compound & space group & functional & volume [A^3/atom] \\
\hline
Pb2 S1 Se1 & P4/mmm & PBE & 28.6 \\